First-principles data

We ran r2SCAN on the strontium magnesium selenide SrMgSe<sub>4</sub> (I222) and found that its harmonic average of the effective mass of holes over crystal directions is 0.684 m0.
When Cd3HgSe2Te2 (P3m1) is calculated with PBEsol, the formation energy per atom is -0.4 eV/atom.